First-principles data

We ran r2SCAN+D4 on I5 Na4 Tl1 in #71 and found that its hole effective mass mh* harmonically averaged over directions is 0.653 m_0.
When B2 Ca1 O6 Ti1 in #167 is calculated with GGA-PBEsol, the hole effective mass mh* harmonically averaged over directions is 2.004 m_0, the arithmetic mean of the Voigt and Reuss shear moduli is 50.58 GPa, the Young's modulus (Voigt–Reuss–Hill average) is 134.0 GPa, the elastic constant C11 is 272.4 GPa and the elastic constant C12 is 89.82 GPa.
When Ag1 In1 Sn1 Te4 in #82 is calculated with DFT-LDA, the hole effective mass mh* harmonically averaged over directions is 0.092 m_0, the arithmetic mean of the Voigt and Reuss shear moduli is 16.82 GPa, the Young's modulus (Voigt–Reuss–Hill average) is 43.14 GPa, the elastic constant C11 is 46.86 GPa and the elastic constant C12 is 26.44 GPa.
We ran DFT-LDA on Bi1 Ca1 Mg1 P1 Sr1 in #36 and found that its hole effective mass mh* harmonically averaged over directions is 0.306 m_0.
When ordered GaP0.5As0.25Sb0.25 in #25 is calculated with SCAN, the hole effective mass mh* harmonically averaged over directions is 0.133 m_0.
When Br1 F1 I2 in #12 is calculated with DFT-LDA (remark: doubtful), the hole effective mass mh* harmonically averaged over directions is 1.450 m_0.
When H3 Nb1 Se6 Ta2 in #8 is calculated with DFT-LDA, the hole effective mass mh* harmonically averaged over directions is 0.987 m_0.
When LiTaN2 in I-42d is calculated with revTPSS (remark: doubtful), the hole effective mass mh* harmonically averaged over directions is 1.597 m_0.
When ordered SrTi0.5Zr0.5O3 in #12 is calculated with r2SCAN meta-GGA (remark: doubtful), the hole effective mass mh* harmonically averaged over directions is 1.946 m_0.
We ran HSEsol on Ba1 O6 Sr1 Ta1 Tl1 in #216 (remark: doubtful) and found that its hole effective mass mh* harmonically averaged over directions is 0.567 m_0.
We ran GGA-PBEsol on SrSnS2 in Cm (remark: doubtful: the gap is so narrow that the bands may be inverted) and found that its hole effective mass mh* harmonically averaged over directions is 0.100 m_0.
We ran WC on Hg2 S1 Se1 Sn1 Te1 in #4 and found that its hole effective mass mh* harmonically averaged over directions is 0.563 m_0.
When Ag1 Cl4 In1 in #82 is calculated with DFT-LDA (remark: doubtful), the hole effective mass mh* harmonically averaged over directions is 1.248 m_0.
When antiperovskite Mg3NBi is calculated with r2SCAN+SOC, the hole effective mass mh* harmonically averaged over directions is 0.115 m_0.
We ran r2SCAN meta-GGA on ordered Cd0.2Zn0.8S0.4Se0.6 in #160 and found that its hole effective mass mh* harmonically averaged over directions is 0.322 m_0.
When Cd2 S4 Th1 in #65 is calculated with r2SCAN meta-GGA, the hole effective mass mh* harmonically averaged over directions is 0.514 m_0.
We ran rVV10 on S6 Te2 Zr1 in #12 (remark: doubtful) and found that its hole effective mass mh* harmonically averaged over directions is 0.397 m_0.
We ran WC on Cl1 F2 Na3 in #164 (remark: doubtful) and found that its hole effective mass mh* harmonically averaged over directions is 1.159 m_0.
When Li1 Na1 Se2 Zn1 in #156 is calculated with r2SCAN meta-GGA, the hole effective mass mh* harmonically averaged over directions is 0.577 m_0.
We ran r2SCAN meta-GGA on Ag1 Li1 O4 Sr2 in #123 (remark: doubtful: two programs disagree under PBEsol) and found that its hole effective mass mh* harmonically averaged over directions is 1.016 m_0.
We ran SCAN+rVV10 on ordered RbTa0.5Nb0.5S3 in #44 and found that its hole effective mass mh* harmonically averaged over directions is 0.896 m_0.
We ran GGA-PBEsol on ordered MgTe0.75S0.25 in #8 and found that its hole effective mass mh* harmonically averaged over directions is 0.498 m_0, its arithmetic mean of the Voigt and Reuss shear moduli is 12.06 GPa, its Young's modulus (Voigt–Reuss–Hill average) is 32.78 GPa, its highest Γ-point phonon frequency of the simulation cell is 307.5 cm^-1, its mixing energy relative to MgTe and MgS in the P63mc structure is 35.14 meV per atom and its Poisson's ratio (Hill) is 0.359.
We ran r2SCAN+rVV10 on CaZr2TeO8 in Cmmm and found that its hole effective mass mh* harmonically averaged over directions is 2.240 m_0.
We ran GGA-PBEsol on Cl6 Cs1 Ga1 Pb1 in #149 (remark: doubtful) and found that its hole effective mass mh* harmonically averaged over directions is 6.309 m_0.